Formula; Symmetry; Case; Theory; Remark; Result; measured
alpha-quartz SiO2; P3221; Os on Si's site, net spin 2 μB at charge +2 and 1 μB at charge +1; r2SCAN; "the spin is unsure; from an extrapolated curve; such barriers missed their lab check, and real ones can be far lower"; nonradiative hole capture barrier in the Marcus approximation, charge state +1 before capture 0.19 eV; -
adsorbed platinum cluster of 2 atoms on the clean W-terminated WC(0001) surface; -; lowest-energy geometry found, no chemical reaction with the support; PBEsol; the same calculation in r2SCAN+rVV10 missed its lab check; "energy gain per atom on clustering of isolated adatoms (positive if clustering is favourable) 0.03 eV; single-atom removal energy, referenced to an isolated adatom on the surface 0.06 eV; E_f/atom, referenced to the bulk metal -0.58 eV"; -
otherwise clean GaAs(001)-c(4×4)β; -; "reaction C2H5* → H* + C2H4(g) (β-hydride elimination; the group's β H atom goes to a surface As atom that is bonded to its site) at the two atoms of one dimer (As-C2H5 and bare As), the dimer is the middle one of its block, 1.28 nm² cell"; r2SCAN+rVV10; other bonds change too; H-As bond length of the newly formed bond in the product 1.54 Å; -
gas-phase EI fragmentation RuF(NH₂) + e⁻ → [Ru(NH₂)]⁺ + F + 2e⁻; -; -; r2SCAN-D4//ωB97X-D3(BJ); not checked against measurements; thermochemical threshold E_th(0 K) 12.42 eV; -
aqueous ionization of [Al(C₄H₄O₆)(H₂O)₄]⁺ to [Al(C₄H₃O₆)(H₂O)₃] and H⁺ accompanied by H₂O loss; -; ligand, in any protonation state: L-tartrate; r2SCAN-D4/SMD//B3LYP-D4 with no outer waters and a literature proton hydration energy; "the same calculation in ωB97M-V/SMD missed its lab check; the method's mean absolute error on like measurements is 4.0 log units"; −log K_a at 25 °C 1.0; -
bond cleavage in Mo(NH₃)Cl₄* yielding Mo(NH₃)Cl₃* and Cl* on the Mo/N-terminated (001) facet of β-phase Mo₂N; -; -; rev-vdW-DF2; this method puts whole depositions too far uphill; ΔE_r (each adsorbed species calculated separately) -0.08 eV; -
gas-phase dissociative ionization e⁻ + Ga(NMe2) → Ga + NMe2⁺ + 2 e⁻; -; -; r2SCAN-D4//ωB97X-D3(BJ); "not checked against measurements; a ground state's spin is unsure; the ion is taken intact, though it has a lower isomer"; thermochemical threshold E_th(0 K) 11.59 eV; -
amorphous In-Ga-Zn oxide (In:Ga:Zn = 1:3:2); -; "O atom (bonded to 1 In, 1 Ga and 1 Zn; 3.29 Å from the defect) at an O vacancy holding one H (charge +1; as H on metal; the missing O was bonded to 1 In and 2 Ga; nearest metals Ga at 1.9 Å, Ga at 1.9 Å, In at 2.7 Å, Zn at 3.4 Å and In at 3.5 Å)"; r2SCAN; "not checked against measurements; a learned potential made the glass; without the cell's charged background, about 0.2 eV higher per unit of positive charge; with the core hole its sign may differ"; "O 1s binding energy shift without final-state effects, relative to the O average in the defect-free film 0.07 eV; initial-state contribution to the O 1s binding energy shift, referenced to the same atom with no defect present 0.20 eV"; -
Ti at the Al Σ3 (111)[11̄0] symmetric tilt GB (fcc); -; 0.83 nm² per solute atom; r2SCAN; "only its sign was checked against measurements; may depend on the cell's size"; "Rice-Wang change in cleavage work per impurity atom (negative when embrittling), impurity left in place on cleavage 0.43 eV; ΔW_sep (solute at its as-cleaved surface site) 0.08 J/m²"; -
an isolated pair of neutral S and Os atoms; -; lowest electronic state found; scalar-relativistic r2SCAN; -; "highest occupied molecular orbital energy at a separation of 0.7 Å -5.30 eV; highest occupied molecular orbital energy at a separation of 0.8 Å -5.61 eV; highest occupied molecular orbital energy at a separation of 0.9 Å -4.98 eV; highest occupied molecular orbital energy at a separation of 1 Å -4.53 eV; highest occupied molecular orbital energy at a separation of 1.1 Å -4.32 eV; highest occupied molecular orbital energy at a separation of 1.2 Å -5.08 eV"; -
lanthanum- and aluminum-doped Pca2_1 HfO₂ with the two dopants on 6.25% and 6.25% of the cation sites respectively and 3.12% of the O sites vacant for charge compensation; -; stress-free, single Hf₂₈La₂Al₂O₆₂ special quasirandom structure, lowest-barrier path found without constraints for polarization reversal in 32 formula units; r2SCAN+rVV10; "not checked against measurements; the polar phase is strongly distorted; the path passes a structure below both polar states"; activation barrier for ferroelectric switching 9.6 meV per formula unit; -
an isolated pair of neutral Y and Zr atoms; -; lowest electronic state found, head-on collision, by centre-of-mass energy; scalar-relativistic r2SCAN; not checked against measurements; "minimum interatomic separation R_min in a collision at 300 eV 0.909 Å; minimum interatomic separation R_min in a collision at 1000 eV 0.648 Å; minimum interatomic separation R_min in a collision at 3000 eV 0.4641 Å"; -
the reaction Cu(iPr-amd)* → Cu(CH3CH(CH2)NC(CH3)NCH(CH3)CH3)* + H* on Al-terminated θ-CuAl2(001) precovered with 21.9 Cu per nm²; -; 1.83 nm² cell, iPr-amd: N,N'-diisopropylacetamidinate; RPBE//rev-vdW-DF2; "the surface itself rearranges; the layer rearranges into a lower form than its reference; counts from the reactant's rearranged layer; the top may be too high, as its layer is in a higher form than the reactant's; the layer is metastable"; transition-state energy relative to the adsorbed reactant 1.70 eV; -
NiCl₂⁺ formation via neutral loss of AsH₃ from NiCl₂(AsH₃)⁺ in the gas phase; -; -; ωB97M-V//ωB97X-D3(BJ); "not checked against measurements; a ground state's spin is unsure; spin-contaminated"; dissociation energy at 0 K 2.69 eV; -
bare Mo(110); -; Si atom (bonded to 3 C and Cl) of intact adsorbed SiMe3Cl, coverage 0.89 per nm²; RPBE ΔSCF on r2SCAN+rVV10 geometries; "its lab check passed, but had no case like this; at best metastable, as a reacted form is lower"; Si 2p3/2 XPS peak position on a Fermi-referenced binding-energy scale calibrated with one measured line 101.45 eV; -
TaCl₅ on fluorinated m-HfO₂(1̄11), surface F density 18.3 × 10¹⁴ cm⁻²; -; intact molecule, surface coverage 0.76 nm^-2; r2SCAN+rVV10; "not checked against measurements; partly dissociated, with a bond stretched by over 18%; the surface is metastable, as it has a lower form; a bond of the surface opens"; binding energy to the surface (negative if bound) -1.20 eV; -
ZnTe; F-43m; P on Zn's site; HSE06; spin-orbit coupling matters here, and is left out; "donor level (0/+1) above E_v 1.15 eV; donor level (0/+1) below E_c 1.18 eV; acceptor level (-1/0) above E_v 1.61 eV; acceptor level (-1/0) below E_c 0.71 eV"; ZnTe (F-43m): defect level above the valence band 63 meV (for P, acceptor, anion site), defect level above the valence band 63.5 meV, or 0.0635 eV (for P, acceptor)
unfunctionalized GaN(101̄0); -; ordered monolayer of the thiol C8H18S (R-SH → RS* + H*, R = octyl, H* on a surface anion), 2-molecule cell, 4.06 molecules/nm²; rev-vdW-DF2; "this kind of calculation missed its lab check; such changes were mostly too negative"; surface-dipole contribution to the work function change on coating (vacuum-level step, no band bending) -0.88 eV; -
gas-phase reaction Al(tBu)Cl2 → AlCl2 + tBu; -; -; a collision-limit estimate on PBE0-D3(BJ); not checked against measurements; "log₁₀ of the upper-bound high-pressure-limit rate coefficient in s⁻¹ at 200 °C -11.2; log₁₀ of the upper-bound high-pressure-limit rate coefficient in s⁻¹ at 300 °C -5.9; log₁₀ of the upper-bound high-pressure-limit rate coefficient in s⁻¹ at 400 °C -2.2"; -
O + Ti system (two neutral atoms in free space); -; lowest electronic state found, positive when Ti carries the partial positive charge; scalar-relativistic r2SCAN; -; "dipole moment with the atoms 0.9 Å apart -3.21 D; dipole moment with the atoms 1 Å apart -2.45 D; dipole moment with the atoms 1.1 Å apart -1.39 D; dipole moment with the atoms 1.2 Å apart -0.26 D; dipole moment with the atoms 1.3 Å apart 0.81 D; dipole moment with the atoms 1.4 Å apart 1.78 D"; -
gaseous SiMe(OMe)2; -; name: dimethoxo(methyl)silicon; binary-encounter-Bethe (BEB) theory on Hartree-Fock orbitals with an ωB97M-V threshold; not checked against measurements; "electron-impact total ionization cross section (TICS) at 50 eV 13.1 Å²; electron-impact total ionization cross section (TICS) at 70 eV 14.1 Å²; electron-impact total ionization cross section (TICS) at 100 eV 13.9 Å²; electron-impact total ionization cross section (TICS) at 200 eV 11.3 Å²; electron-impact total ionization cross section (TICS) at 500 eV 6.73 Å²; electron-impact total ionization cross section (TICS) at 1000 eV 4.11 Å²"; -
trigonal Ta₂N; P3̄m1; -; PBEsol; not checked against measurements; "square of the intraband plasma energy along the a axis 32.1 eV²; (ħω_p,c)² 48.7 eV²"; -
gas-phase protolysis MoH2Cp2 + HCl → MoHCp2Cl + H2; -; -; PW6B95-D3(BJ)//ωB97X-D3(BJ); the same calculation in ωB97M-V missed its lab check on transition metals' reaction enthalpies; reaction enthalpy ΔH_r (298 K) -55.4 kJ mol⁻¹; -
amorphous In-Ga-Zn oxide (In:Ga:Zn = 1:4:1); -; "Ga atom (with a share of the trapped electrons; neighbours O at 1.91, 1.98, 2.00 and 2.13 Å; nearest metal Ga at 2.67 Å; 1.66 Å from the defect) at an O vacancy (charge 0; the missing O was bonded to 1 In and 2 Ga; nearest metals Ga at 1.3 Å, Ga at 1.7 Å, In at 2.5 Å, Ga at 3.1 Å and Ga at 3.4 Å)"; r2SCAN; "such values missed their lab check; a learned potential made the glass"; "⁷¹Ga QCC (C_Q) -8.8 MHz; asymmetry parameter η of the electric field gradient tensor 0.86"; -
water attack on cluster-modeled SiCN (Si(CH₃)(OH)₂-NHSiH₃) with Si-N bond rupture in aqueous solution; -; associative reaction in pure water with 3 more waters included explicitly; ωB97M-V/SMD//B3LYP-D4; this method missed its lab check; "free energy of the pre-reaction complex with respect to the isolated reactants at 25 °C 18.3 kJ mol⁻¹; relative Gibbs energy of the intermediate adduct (25 °C, separated reactants taken as zero) 99.3 kJ mol⁻¹; Gibbs free energy change from the separated reactants to the product complex at 25 °C -16.5 kJ mol⁻¹"; -
Cu adatom on freestanding monolayer 1T-PtSe₂; -; -; dielectric-dependent range-separated hybrid r2SCAN; such values missed their lab check; "donor level (0/+1) above E_v 1.24 eV; donor level (0/+1) below E_c 1.24 eV; CTL (+1/0) w.r.t. vacuum -5.21 eV; acceptor level (-1/0) above E_v 1.84 eV; acceptor level (-1/0) below E_c 0.64 eV; CTL (0/-1) w.r.t. vacuum -4.60 eV"; -
the gas-phase reaction Nb(NtBu)(OiPr)3 → Nb(NtBu)(OH)(OiPr)2 + propene; -; -; ωB97M-V//PBE0-D3(BJ); not checked against measurements; "ΔrH(298 K) 77.1 kJ mol⁻¹; Gibbs free energy of reaction at 298 K and 1 bar 14 kJ mol⁻¹; Gibbs free energy of reaction at 500 K and 1 bar -30 kJ mol⁻¹; Gibbs free energy of reaction at 700 K and 1 bar -75 kJ mol⁻¹"; -
gadolinium- and cerium-doped Pca2_1 Hf₀.₅Zr₀.₅O₂ with the two dopants on 12.5% and 6.25% of the cation sites respectively and 3.12% of the O sites vacant for charge compensation; -; σ = 0, Hf₁₃Zr₁₃Gd₄Ce₂O₆₂ SQS (one configuration), monodomain, direction 1 = longest axis, direction 3 = +P defined from the fluorite structure; r2SCAN+rVV10; "the polar phase is strongly distorted; a more distorted form of the stress-free polar phase is lower"; frozen-ion elastic constant C33 430 GPa; -
amorphous ternary oxide containing indium and zinc in a mole ratio of 2 to 1; -; O atom (bonded to 2 In and 2 Zn at 1.94 to 2.33 Å), pristine, quenched model 1; r2SCAN; "such values missed their lab check; a learned potential made the glass"; "oxygen-17 quadrupolar coupling C_Q 2.51 MHz; asymmetry parameter η of the electric field gradient tensor 0.89"; -
gaseous Nb(N(CH3)2)5; -; -; ωB97X-D3(BJ); -; μ 0.55 D; -
hydroxylated m-ZrO₂(1̄11) with 4.5 bridging OH/nm²; -; "HfCl4 adsorbed on a full inhibitor layer of acetylacetone (enol) (bound by Hacac + OH* → C5H7O2* + H2O; 3.0 per nm²), in-plane cell area 1.33 nm²"; optB88-vdW//r2SCAN+rVV10; "not checked against measurements; the adsorbed precursor has a lower state, perhaps behind a barrier"; E_ads of the molecule (negative = bound) -0.50 eV; -
bare W(110); -; "tricarbonyl(trimethylenemethane)ruthenium adsorbed on a full inhibitor layer of trimethoxy(propyl)silane (bound by Si(nPr)(OMe)3 → SiC5H13O2* + CH2O* + ½ H2; 2.0 per nm²), less one molecule per cell,, 1.48 nm² cell, gas at 10 Pa"; transition-state theory on rev-vdW-DF2//r2SCAN+rVV10; "not checked against measurements; the adsorbed molecule has taken so much charge that it has all but reacted; the reference layer relaxed to a lower form; with estimated vibrations"; log10 θ_eq of the intact molecule at 250 °C, neglecting reactions 0.0; -